Calculated properties

fluorinated wurtzite ZnO(10-10), with 11.9 F per nm², surface Zn atom (bonded to 2 F and O, and to Cl of the adsorbate; 1.4 Å below the adsorbate-free surface's top heavy atom) beside reacted HfCl4 (split into Cl3Hf (on F, O and Zn) and Cl (on Zn)), surface coverage 0.75 nm⁻²
functional: r2SCAN+rVV10
remark: the surface is metastable, as it has a lower form; other products may be lower
minimum Zn–F bond length: 1.87 Å
maximum bond distance r_max(Zn–F): 2.06 Å
bonded Zn–O distance: 1.92 Å
d(Zn–Cl_ads): 2.49 Å